r²SCAN predicts that Mn on In's site in ZnInGaO4 (space group R3m) (remark: this charge state isn't settled) has a distance from the Mn atom to its nearest neighbour, O (charge +1) of 1.95 Å, a displacement of the Mn atom from the lattice site (charge +1) of 0.01 Å, a distance from the Mn atom to its nearest neighbour, O (charge 0) of 1.99 Å, a displacement of the Mn atom from the lattice site (charge 0) of 0.02 Å, a distance from the Mn atom to its nearest neighbour, O (charge -1) of 2.19 Å and a displacement of the Mn atom from the lattice site (charge -1) of 0.03 Å.

DD-RSH-CAM gives manganese substituting for magnesium in rocksalt MgO (remark: this charge state isn't settled) a distance from the Mn atom to its nearest neighbour, O (charge 0) of 2.16 Å and a displacement of the Mn atom from the lattice site (charge 0) of 0.00 Å.

DD-RSH-CAM gives interstitial Mn in rutile TiO2 (space group P42/mnm) a distance from the Mn atom to its nearest neighbour, O (charge +7) of 1.79 Å, a distance from the Mn atom to its nearest neighbour, O (charge +4) of 1.80 Å, a distance from the Mn atom to its nearest neighbour, O (charge +3) of 1.80 Å, a distance from the Mn atom to its nearest neighbour, O (charge +2) of 1.94 Å and a distance from the Mn atom to its nearest neighbour, O (charge +1) of 1.93 Å.